DFT-PBEsol gives migration of the H interstitial in bcc W (path: the lowest for long-range travel) a migration energy of 0.21 eV.

r²SCAN on r²SCAN+rVV10 geometries gives an Al atom (in AlCl2; bonded to 2 Cl, and to 3 Rh of the surface) of reacted AlCl3 (split into AlCl2 (on Rh) and Cl (on Rh)) on pristine Rh(111) (adsorption density 1.01 nm⁻²) (remark: other products may be lower) a ground-state Bader charge of Al of 2.15 e, a Q_Bader of Al (final state, incl. core-hole charge) of 1.55 e and a ΔN_Bader of the adsorbate (core-hole state minus ground state, overestimates charge transfer) of 1.41.

transition-state theory on r²SCAN+rVV10 gives the reaction [C5H7O2]* + Hf(MeCp)2Me(OMe) → Me* + [C5H7O2]Hf(MeCp)2(OMe) (Hf(MeCp)2Me(OMe) = methoxo(methyl)bis(methylcyclopentadienyl)hafnium) at a full inhibitor layer of acetylacetone (enol) (bound by Hacac + NH2* → C5H7O2* + NH3; 3.4 per nm²) on amorphous Si3N4 film surface with NH2 and NH site densities of 4.3 and 4.3 nm⁻², respectively (1.16 nm² periodic slab, gas held at 10 Pa) (remark: not checked against measurements; from a constrained structure, not a true saddle; its edge-sharing tetrahedra may be unusually reactive; one patch of a glass that a learned potential made; the slab has a lower form; with estimated vibrations) an Arrhenius activation energy of the surface reaction starting from the adsorbed state at 250 °C of 5.93 eV, a base-10 logarithm of the Arrhenius A factor for reaction from the adsorbed precursor state in s⁻¹ at 250 °C of 9.8, a log10 of the surface reaction rate constant relative to the adsorbed state, k in s⁻¹, T = 250 °C of -47.3 and a log10 of the reactive uptake coefficient at 250 °C of -59.4.

LC-ωPBE-D3(BJ)/SMD//B3LYP-D4 gives the aqueous reaction H2O2 + SiHF2(OH) → H2O + SiF2(OH)2 (undissociated molecules at 1 mol/L in pure water, no explicit solvent) (remark: checked against only a few measurements) a change in Gibbs energy on reaction at 25 °C of -444.1 kJ/mol.

r²SCAN+rVV10 gives an inhibitor layer of benzoic acid (bound by PhCOOH + OH* → C7H5O2* + H2O) on amorphous SiO2 with 4.1 OH per nm² (1.45 nm² cell) (remark: this method missed its lab check on layers' densities and losses; one patch of a glass that a learned potential made; the slab has a lower form) a stepwise reaction energy per added molecule for a coverage increase from 0 to 0.7 molecules/nm² of -0.40 eV, a stepwise reaction energy per added molecule for a coverage increase from 0.7 to 1.4 molecules/nm² of -0.08 eV, a stepwise reaction energy per added molecule for a coverage increase from 1.4 to 2.1 molecules/nm² of 0.06 eV, a stepwise reaction energy per added molecule for a coverage increase from 2.1 to 2.8 molecules/nm² of 0.04 eV, a stepwise reaction energy per added molecule for a coverage increase from 2.8 to 3.4 molecules/nm² of 0.09 eV and a stepwise reaction energy per added molecule for a coverage increase from 3.4 to 4.1 molecules/nm² of 0.53 eV.

ωB97X-D3(BJ) gives gaseous TaMe (name: methyltantalum) a Ta–C separation of 2.093 angstrom.

r²SCAN+rVV10 predicts that planar-constrained hexagonal h-AlN with 16.7% of the cations replaced by Ca and 16.7% by Zr (cell and ions relaxed to zero stress, single Al32Ca8Zr8N48 SQS cell) has a V per cation of 23.17 Å3 and a c/a of 1.270.

optB88-vdW//rev-vdW-DF2 predicts that the reaction TiCp(NH)* + H* → Ti(NH)* + CpH* on N/Ti-terminated TiN(100) (remark: this method puts whole depositions too far uphill) has a reaction energy for separately adsorbed reactants and products of 2.21 eV.

DFT-HSE06 predicts that O_i in ferroelectric orthorhombic HfO2 (charge +1, spin 1/2, about C1 symmetry, nucleus: O with 3 Hf at 2.04 to 2.17 Å, 2.43 Å from the atom with the most spin) (remark: this charge is never the stable one; the electron may be partly the host's own) has an a_iso(¹⁷O) of -5.59 MHz, an electron–nuclear dipolar coupling constant T for ¹⁷O (A∥ = A_iso + 2T) of -8.14 MHz, a C_Q(¹⁷O) of 1.44 MHz, an electric field gradient asymmetry parameter of 0.76, a Voronoi spin population of the atom of 0.045 electrons and a s-projected spin magnetization within the atom's PAW sphere of 0.001 electrons.

rev-vdW-DF2//PBE0-D3(BJ) gives the gas-phase reaction N2 → 2 N (remark: not checked against measurements) an enthalpy change for the reaction at 298 K of 983.6 kJ/mol.

DFT-r2SCAN predicts that H at a vacancy trap on the Au sublattice of cubic AuAl2 (space group Fm-3m) (H at a site neighboring 4 Al) has a H LVM energy (lowest of 3 modes, fixed host) of 45 meV, a second-lowest of the three local vibrational mode energies of H (host atoms fixed) of 53 meV and a highest vibrational mode energy ħω of H (host atoms fixed) of 88 meV.

scalar-relativistic r²SCAN predicts that the Nb + Cs system (two neutral atoms in free space) (lowest-lying state found, unrestricted orbitals) has a N↑ − N↓ at 2.4 Å separation of 6, a N↑ − N↓ at 2.6 Å separation of 6 and a N↑ − N↓ at 2.8 Å separation of 6.